Calculated properties

- adsorbate-free Si(001)-(2×1) strained biaxially by −3.0% in the surface plane, reaction Ge (second layer) + Si (top layer) → Ge (top layer) + Si (second layer) (direct exchange between the top two layers; the two bonded atoms swap places directly, with no adatom or vacancy to help), 2.22 nm² cell: HSE06-D3(BJ)//r²SCAN+rVV10 (remark: not checked against measurements; a bare dimer is flat rather than buckled in some state; its electronic state is in doubt) E_rxn -0.36 eV